Q: What does MACE-MPA-0 (machine-learned potential) give for Ba4Zn3CdSn4 (No. 44) (remark: doubtful: the cell and its end members may not have kept one structure)?
A: The ΔE_mix vs. P63/mmc BaZnSn and P63/mmc BaCdSn is 4.916 meV/atom.